| compound | space group | method | result |
|---|---|---|---|
| Na3Ac2USe6 | C2/m | r2SCAN+rVV10 | electron band mass 0.47 m₀ |
| monoclinic Na$_{2}$NpSe$_{3}$ | C2/m, no. 12 | HSE06 | computed energy gap 2.27 eV |